DFT results

With PBEsol, we obtain for LaOs3Si2 (P6/mmm, No. 191) (+2% strain along [11-20], no Poisson relaxation) a mean distance to the nearest neighbour of 2.593 Å, a shortest distance from La to its first shell of neighbours of 3.196 Å and a longest distance from La to its first shell of neighbours of 3.752 Å.
With LDA, we obtain for TiZr2O6 (Immm, No. 71) (pressurized to 2.5 GPa) a volume of 10 Å³ per atom.
Calculations on divanadium nitride (V2N) (P-3m1, No. 164) with PBEsol yield a density of states within about 0.2 eV of the Fermi level of 0.546 states/eV per atom and a mean Fermi velocity of 4.063 10⁵ m/s.
With HSE06@PBE, we obtain for stannic chloride (SnCl4) (P2/c, No. 13) a calculated smallest direct gap of 3.607 eV.